| Crystal | Case | Theory | Gold 6s content of the orbital containing the added electron in the relaxed negative ion [%] | Carbon 2p content of the orbital containing the added electron in the relaxed negative ion [%] | Gold 5d content of the orbital containing the added electron in the relaxed negative ion [%] | Carbon 2s content of the orbital containing the added electron in the relaxed negative ion [%] | Fraction of the relaxed anion's excess-electron orbital outside the occupied free-atom shells [%] | Excess-electron orbital RMS radius (optimised anion) [angstrom] |
|---|---|---|---|---|---|---|---|---|
| gaseous AuMe | name: methylgold | ωB97M-V//ωB97X-D3(BJ) | 45 | 21 | 7 | 5 | 22 | 2.6 |